| Compound | Method | Remark | Result |
|---|---|---|---|
| InN(11-20) (P6_3mc)/CdS(110) (F-43m) interface | r2SCAN+rVV10 with HSE06 band edges | - | valence offset (film less substrate) 0.16 eV; conduction offset (film less substrate) -1.26 eV |
| film of Sc0.9Si0.1O1.55 on SiGe3 | r2SCAN with hybrid band edges | a learned potential made the glass; this method failed its lab check | electron barrier 2.644 eV; hole barrier 2.704 eV |